galena (PbS), silver substituting for lead (Ag_Pb) by r2SCAN+rVV10 -> Bader charge of the Ag atom (defect charge -1) 0.42 e